Simulation summary

[r2SCAN+rVV10] a-HfO2 (6.7 OH/nm²), reaction O-H* + Hf(MeCp)2Me2 → O-Hf(MeCp)2Me* + CH4 (Hf(MeCp)2Me2 = dimethylbis(methylcyclopentadienyl)hafnium) at a full inhibitor layer of butanethiol (bound by BuSH + OH* → C4H9S* + H2O; 3.3 per nm²), less one molecule per cell,, surface cell area 1.19 nm² (remark: one patch of a glass that a learned potential made): transition-state Bader charge of the reacting O atom = -1.31 e, transition-state Bader charge of the reacting H atom = 0.51 e, transition-state Bader charge of the reacting Hf atom = 2.22 e, transition-state Bader charge of the reacting C atom = -0.45 e
[r2SCAN meta-GGA] amorphous InGaZnO4, Ga atom (bonded to 5 O; 3.89 Å from the defect) at an O vacancy holding two H (charge 0; as two H on metals; the missing O was bonded to 3 In and 1 Zn; nearest metals Zn at 1.9 Å, In at 2.2 Å, In at 2.2 Å, In at 2.3 Å and Zn at 3.0 Å) (remark: not checked against measurements; a learned potential made the glass; with the core hole its sign may differ): Ga 1s binding energy shift in the initial-state approximation, relative to the Ga mean in the pristine film = 0.11 eV, ΔE_B(Ga 1s, initial state) with respect to the same site in the defect-free cell = 0.22 eV
[DFT (PBEsol)] hydroxylated (101) face of α-cristobalite SiO2 with 4.9 OH nm⁻² present as single silanols, band of the Si-O stretch of O bonded to Ru and Si (one mode per cell) at the reacting site after the step O-H* + Ru(EtCp)(dmpd) → O-Ru(EtCp)* + Hdmpd (dmpd = 2,4-dimethylpentadienyl), 1.6 nm² surface cell (remark: not checked against measurements; the product may have lower forms): infrared intensity I_⊥ (per cell, field perpendicular to the surface plane) = 170 km/mol
[r2SCAN+rVV10//rev-vdW-DF2] CH3CHC/Ru(10-11) adsorption system (remark: the same calculation in rev-vdW-DF2 missed its lab check): formation energy w.r.t. CH4(g) + H2(g) = 1.79 eV
[HSE06-D3(BJ)//r2SCAN+rVV10 with a CCSD(T) cluster correction] Si(100) (2×1) surface with two H per dimer, one on each dimer atom, reaction Si-H* + MoO2Cl2 → Si-MoO2Cl* + HCl (ligand exchange on a hydrogen-ended surface), 1.18 nm² supercell (remark: not checked against measurements): activation barrier from the adsorbed state = 1.41 eV, barrier for the back reaction of the adsorbed products = 0.67 eV, overall energy barrier including desorption (largest rise from any state to a later one) = 1.41 eV